Crystal & Symmetry & Theory & Lattice constant a [Å] & Lattice parameter c [Å] & Calculated density [g cm⁻³] & Mean NN distance [Å] \\
\hline
Ba2CuO2F & R-3m, no. 166 & hybrid DFT (HSE06) & 4.180 & 25.98 & 4.931 & 2.243 \\